- CoNi₃B₂ [Fmm2]: PET-OMat-S (machine-learned potential) softest optical mode frequency at q = 0 (negative if unstable) 132.6 cm^-1